Computed values

Pt7InSi2 (I4/mmm), (001) surface | RPBE (remark: on the Pt side of (001), next to Pt) | ΔE‡(H2S* dissociation, RPBE) 0.09 eV | ETS for H2S dissociation in RPBE -0.368 eV | RPBE dissociative adsorption energy of H2S (adjacent fragments) -1.26 eV
ZrPd4Au4 (I4/mmm), (301) surface | RPBE (remark: on (301), S next to Zr, H to Pd and Zr) | ΔE‡(H2S* dissociation, RPBE) 0.07 eV | ETS for H2S dissociation in RPBE -0.382 eV